Calculated properties

r2SCAN+rVV10 predicts that one Ne atom on free-standing monolayer 1H-MoS2 with two neighbouring S vacancies in the upper face (remark: bonds of the sheet break open; new bonds form within the sheet) has a ZPE correction (permeation TS minus free-gas reference) of 0.042 eV.